With scalar-relativistic MP2, we obtain for an isolated neutral Kr–I atom pair (lowest electronic state found, head-on collision, by centre-of-mass energy) (remark: not checked against measurements) a r_min at 1 eV of 2.601 Å, a r_min at 3 eV of 2.291 Å, a r_min at 10 eV of 1.930 Å, a r_min at 30 eV of 1.589 Å, a r_min at 100 eV of 1.245 Å and a r_min at 300 eV of 0.952 Å. Calculations on an isolated neutral Kr–Ir atom pair (lowest electronic state found, head-on collision, by centre-of-mass energy) with scalar-relativistic MP2 (remark: not checked against measurements) yield a r_min at 300 eV of 0.941 Å, a r_min at 1000 eV of 0.696 Å and a r_min at 3000 eV of 0.512 Å.